Q: What does r2SCAN meta-GGA give for the (001) facet of W$_2$Ti (I4/mmm) (thickness t = 4.7 Å)?
A: The work function is 3.66 eV.

Task: estimate the r2SCAN meta-GGA result for the (110) facet of Pt$_3$RhV$_2$ (Pmm2) (thickness t = 8.7 Å).
Answer: work function 5.05 eV

Q: What does GGA-PBEsol give for the (110) facet of AlHfC$_2$ (P4/mmm) (thickness t = 11.3 Å)?
A: The work function is 4.29 eV.

Task: estimate the HISS+SOC result for the (11-20) surface of La2NiCuGe2 (P-6m2) (6.2 Å film).
Answer: work function 3.53 eV

Q: What does HSE06 hybrid DFT give for N on the S site in a sheet of TaS$_2$ (tantalum disulfide) (4.17% N-doped)?
A: The work function is 5.44 eV.

Q: What does mBEEF give for the (001) facet of Pd$_4$P (I4$_1$/a) (thickness t = 11.1 Å)?
A: The work function is 4.49 eV.

Q: What does HSE06 hybrid DFT give for a (100)-cut slab of AuGeTe$_4$ (slab thickness of about 10 Å, surface indexed in the ordered cell)?
A: The work function is 5.00 eV.

Q: What does N12 give for the (101) surface of Zr2TaGe2 (P4/mbm) (9.9 Å film)?
A: The work function is 3.49 eV.

Q: What does r2SCAN-L give for an isolated sheet of WTa$_2$S$_5$Se (Cm) (1 layer thick) (remark: doubtful)?
A: The work function is 5.73 eV.

Q: What does GGA-PBEsol give for the (11$\bar{2}$0) facet of SnZr$_4$PN$_2$ (P$\bar{6}$m2) (thickness t = 6.7 Å)?
A: The work function is 3.47 eV.

Q: What does r2SCAN meta-GGA give for the (110) facet of Al$_2$ScLa (P4/mmm) (thickness t = 5.0 Å)?
A: The work function is 2.89 eV.

Q: What does GGA-PBEsol give for the (100) facet of Fe$_4$ScAs$_2$ (P4$_2$/mnm) (thickness t = 6.9 Å)?
A: The work function is 4.59 eV.

Q: What does r2SCAN meta-GGA give for the (001) facet of Ir$_4$CaSi$_2$ (P4$_2$/mnm) (thickness t = 9.6 Å)?
A: The work function is 4.62 eV.

Q: What does DFT-LDA give for the (110) facet of Al$_4$GaPt (I4$_1$/amd) (thickness t = 6.3 Å)?
A: The work function is 4.59 eV.

Task: estimate the HSE06 hybrid DFT result for the (110) facet of Cu$_3$Ag$_7$ (P4/mmm) (thickness t = 6.0 Å).
Answer: work function 4.24 eV

Q: What does HSE06 hybrid DFT give for the (101) facet of Ti$_6$CSb$_2$ (Fm$\bar{3}$m) (thickness t = 9.6 Å)?
A: The work function is 4.01 eV.